Computed values

crystal & space group & case & method & remark & indium-115 isotropic HFC constant [MHz] & anisotropic ¹¹⁵In hyperfine interaction constant b (A∥ = a + 2b) [MHz] \\
\hline
bixbyite In2O3 & Ia-3 & Ti on In's site next to Zn on In's site, charge +1, spin 1/2, on the In site with 6 O at a mean 2.19 Å and the In site with 6 O at a mean 2.19 Å, about C1 symmetry, nucleus: In with 6 O at 2.12 to 2.29 Å, 4.79 Å from the atom with the most spin & PBEsol on HSE06 geometries & a lower, rearranged state exists; the isotropic part lacks core polarization & -60.6 & 2.80 \\